DFT results

In experiments on RbIO4 (I41/a), the density is 3.918 g/cm³ (tetragonal H0_4). DFT (r2SCAN) predicts that RbIO4 [I41/a] has a density of 4.02 g/cm³, an energy above competing phases of 93 meV/atom and a cohesive energy of 2.98 eV/atom. DFT (r2SCAN) predicts that GdTeBr [Pmmn] has a density of 5.43 g/cm³, an energy above competing phases of 12 meV/atom and a cohesive energy of 4.39 eV/atom. r2SCAN+rVV10 gives AlTa2O6 [P42/mnm] a density of 8.41 g/cm³, an energy above competing phases of 35 meV/atom and a cohesive energy of 7.29 eV/atom. r2SCAN+rVV10 gives SnHgCu2Te2S2 [C2] a density of 6.33 g/cm³, an energy above competing phases of 53 meV/atom and a cohesive energy of 3.21 eV/atom. DFT (r2SCAN) gives Ti8ScPb7O24 [P4mm] a density of 7.20 g/cm³, an energy above competing phases of 44 meV/atom, a cohesive energy of 5.88 eV/atom and a states at Fermi level of 0.12 per eV per atom. DFT (r2SCAN) gives RhPb2 [I4/mcm] a density of 12.93 g/cm³, an energy above competing phases of 13 meV/atom, a cohesive energy of 3.80 eV/atom and a states at Fermi level of 0.49 per eV per atom. DFT (r2SCAN) predicts that ordered Mg0.2Zn0.8Se [I-4] has a density of 4.83 g/cm³, an energy above competing phases of 9 meV/atom and a cohesive energy of 2.99 eV/atom. DFT (r2SCAN) gives CuLaCaSi3 [Fmmm] a density of 4.34 g/cm³, an energy above competing phases of 1 meV/atom, a cohesive energy of 4.67 eV/atom and a states at Fermi level of 0.40 per eV per atom. DFT (r2SCAN) predicts that Al4MgLa [P6/mmm] has a density of 3.52 g/cm³, an energy above competing phases of 2 meV/atom, a cohesive energy of 3.66 eV/atom and a states at Fermi level of 0.39 per eV per atom. DFT (r2SCAN) gives InAu5 [R32] a density of 16.85 g/cm³, an energy above competing phases of 0 meV/atom, a cohesive energy of 3.35 eV/atom and a states at Fermi level of 0.29 per eV per atom. r2SCAN+D4 predicts that GaBiSe3 [Ama2] has a density of 5.87 g/cm³ and an energy above competing phases of 31 meV/atom. r2SCAN+rVV10 gives NbSnSrNaO6 [F-43m] a density of 5.44 g/cm³, an energy above competing phases of 27 meV/atom and a cohesive energy of 5.69 eV/atom. DFT (r2SCAN) gives CuTi8O40S7 [P1] a density of 2.97 g/cm³, an energy above competing phases of 66 meV/atom and a cohesive energy of 5.22 eV/atom. DFT (r2SCAN) predicts that Fe3GaSi2 [P6/mmm] has a density of 6.02 g/cm³, an energy above competing phases of 13 meV/atom, a cohesive energy of 4.57 eV/atom and a states at Fermi level of 0.26 per eV per atom. DFT (r2SCAN) predicts that Co2AlGe2 [P3m1] has a density of 7.35 g/cm³, a cohesive energy of 4.37 eV/atom and a states at Fermi level of 0.30 per eV per atom. DFT (r2SCAN) predicts that ZnSrAsF [P4/nmm] has a density of 5.36 g/cm³, an energy above competing phases of -17 meV/atom and a cohesive energy of 3.86 eV/atom.